Simulation summary

crystal & symmetry & case & functional & remark & result \\
\hline
tantalum diboride & P6/mmm & Si interstitial defect (Si_{i}) & DFT-r2SCAN & not checked against measurements; the ideal crystal is unstable in this method; it pushes an atom of B off its site & dissolution energy of Si, referenced to bulk Si 7.96 eV \\
the reaction N2* → 2 N* on Rh(211) precovered with 9.4 NH per nm² & - & 1.07 nm² cell & RPBE//rev-vdW-DF2 & the layer rearranges into a higher form than its reference, and a lower one may exist; the barrier may be too high, as the path starts above the reactants' lowest state & reverse barrier height, Eb,rev, from products at infinite separation on the surface 0.73 eV \\
1L-GaSe on polar 1L-Al2Se3 (α-In2Se3 type) & - & 1×1 on 1×1 unit cells, polar layer strained to match, value with its dipole toward GaSe minus value with it pointing away & HSE06 on r²SCAN+rVV10 geometries & not checked against measurements & mean electrostatic potential shift Δφ at the atoms of GaSe minus that at the atoms of the polar layer 1.919 V \\
amorphous GaZnO_x (Ga/Zn = 2/1) & - & O atom (of a hydroxyl; neighbours Ga at 1.87 Å (which has 4 O), Ga at 1.96 Å (3 O); H at 0.969 Å; 0.97 Å from the defect) at an O vacancy holding two H (charge +2; as one H on metal and a hydroxyl; the missing O was bonded to 2 Ga and 1 Zn; nearest metals Ga at 1.8 Å, Ga at 1.9 Å, Zn at 3.2 Å, Ga at 3.4 Å and Ga at 3.5 Å) & DFT-r2SCAN & such values missed their lab check; a learned potential made the glass; the sign means little, as η is near 1 & ¹⁷O NMR quadrupolar coupling parameter C_Q 7.81 MHz; EFG asymmetry parameter η 0.81 \\
β-trisilicon tetranitride & P63/m & complex of a Mg atom occupying a Si lattice site and a Ti atom occupying a Si lattice site (MgSi–TiSi), lowest-energy configuration for each charge state & DFT-r2SCAN & the supercell may bias an open shell's anisotropy; not checked against measurements & strain derivative of the defect formation energy, dE_f/dε, for biaxial tension in the (001) plane, q = -1, EF at the VBM -363 meV/%; strain derivative of the defect formation energy for uniaxial stress along [100] (tensile strain positive), charge state -1, EF at the VBM, minimum over defect orientations -128 meV/%; maximum strain derivative of the defect formation energy over orientations, uniaxial tension along [100], charge state -1, Fermi level at the VBM -84 meV/% \\
TiTaN2 & I41/amd & Zn migration by the vacancy mechanism, an ordered alloy, on N's site, paired with a vacancy of N & optB86b-vdW on r²SCAN geometries & the same calculation in r2SCAN missed its lab check; diffusion in real samples may be far faster & Q with thermal equilibrium vacancies (relative to N2) 4.54 eV \\
Co(CO)3(NO)* → Co(CO)2(NO)* + CO* step on Si-terminated CoSi2(111) already holding 3.6 CO* per nm² & - & simulation cell of 1.12 nm² in the surface plane & optB88-vdW//rev-vdW-DF2 & the same calculation in rev-vdW-DF2 missed its lab check on clean surfaces' barriers & reaction barrier measured from the adsorbed reactant 0.51 eV \\
post-reaction complex of the gas-phase protolysis WH2Cl4 + H2 → WH3Cl3 + HCl & - & S = 0 & r²SCAN-D4//ωB97X-D3(BJ) (ωB97X-V for some structures) & not checked against measurements & enthalpy relative to the separated reactants at 298 K 40.3 kJ/mol \\
the reaction Ir(cod)(Cp)* → Ir(cyclo[CCHCHCHCH])(cod)* + H* on Ir(100) & - & cod: 1,5-cyclooctadiene & harmonic transition-state theory on RPBE//rev-vdW-DF2 & - & log10(kf/s⁻¹) at 200 °C 8.9; log10(kf/s⁻¹) at 300 °C 9.5; log10(kf/s⁻¹) at 400 °C 9.9; log10 of the reaction probability per gas-surface collision at 300 °C -7.7 \\
Si(111), with one H on each top Si atom, after 7.8 exchanges per nm² of H for Cl & - & one impact of a neutral 25 eV Ar atom, incident along the normal, on a line that passes 1.72 Å from Cl 2.1 Å above the top and 1.72 Å from Si at the top, slab at 0 K, depths below the host's highest atom, negative above it & r²SCAN molecular dynamics & one trajectory, not a mean & instantaneous depth of the bombarding particle 32.9 fs into the trajectory -2.12 Å; instantaneous depth of the bombarding particle 40.5 fs into the trajectory -1.49 Å; instantaneous depth of the bombarding particle 79.9 fs into the trajectory 1.00 Å; instantaneous depth of the bombarding particle 196.3 fs into the trajectory 1.97 Å; instantaneous depth of the bombarding particle 361.3 fs into the trajectory 0.95 Å; instantaneous depth of the bombarding particle 529.3 fs into the trajectory 1.82 Å \\
O vacancy capturing one H in amorphous In-Al-O (In:Al = 2:1) & - & Fermi level at the CB minimum, reservoirs ½O2 and ½H2 & DD-PBE0 & a learned potential made the glass; not checked against measurements & site-to-site standard deviation of the formation energy in charge state +1 0.19 eV \\
gallium mononitride & P63mc & H interstitial at a perfect basal screw dislocation, Burgers vector 1/3⟨11-20⟩, line along ⟨11-20⟩, core structure: shuffle set, in the middle of a six-membered ring, one defect per 12.7 Å of line & DFT-r2SCAN & this method missed its lab check in Si & defect–dislocation binding energy for q = +1, positive for attraction 1.55 eV; defect–dislocation binding energy for q = -1, positive for attraction 2.16 eV \\
F-43m AlAs containing 6.8×10²⁰ cm⁻³ of Si_As defects (3.12% of As sites) & - & periodically repeated neutral dopants, lattice constants fixed at the undoped r2SCAN values, no SOC & DFT-r2SCAN & the same calculation in HSE06 missed its lab check & calculated shift in band-gap energy when the undoped host is given as many holes, balanced by a uniform negative background charge 0.025 eV; conductivity effective mass of the undoped host with an equal hole concentration in jellium 0.554 mₑ; unscreened plasma energy of the undoped host at the same hole concentration with a jellium background 1.30 eV \\
reaction (CH3)2NNH2* → N(CH3)2* + NH2* on Ru(0001) precovered with 1.3 dmpd per nm² & - & 1.59 nm² cell, dmpd: 2,4-dimethylpentadienyl & harmonic transition-state theory on optB88-vdW//rev-vdW-DF2 & the same calculation in rev-vdW-DF2 missed its lab check on clean surfaces' barriers; may be too fast, as any rise to the separated fragments isn't counted & log10(kf/s⁻¹) at 200 °C 8.9; log10(kf/s⁻¹) at 300 °C 9.6; log10(kf/s⁻¹) at 400 °C 10.2 \\
ZrO2 & Pca21 & polar orthorhombic structure, axes b < c < a, in shear on (110) along [001], other stresses relaxed & DFT-r2SCAN & - & E_strain at shear strain γ = 1.4% 0.6 meV atom⁻¹; E_strain at shear strain γ = 3.5% 3.7 meV atom⁻¹; E_strain at shear strain γ = 5.2% 8.2 meV atom⁻¹; E_strain at shear strain γ = 6.1% 11.0 meV atom⁻¹; E_strain at shear strain γ = 7% 14.1 meV atom⁻¹; E_strain at shear strain γ = 7.9% 17.6 meV atom⁻¹ \\
zinc-blende SiGe & F-43m & Sb on Si's site next to a vacancy of Si, an ordered alloy, net spin 2 μB at charge -1 and 1 μB at charge -2 & DD-r²SCAN & the same atoms are lower as another defect; the spin is unsure; it has rearranged away from the named sites & generalised configuration coordinate offset ΔQ between the -1 and -2 charge states 13.99 amu^½ Å; max. atomic displacement, -1/-2 1.48 Å \\